DFT results

We ran r²SCAN on Ca2Ag6Al3 intermetallic (space group R-3c, No. 167) and found that its colour CIELAB (L*) is 85, its colour CIELAB (a*) is -2, its colour CIELAB (b*) is 11 and its colour CIELAB (C*) is 11.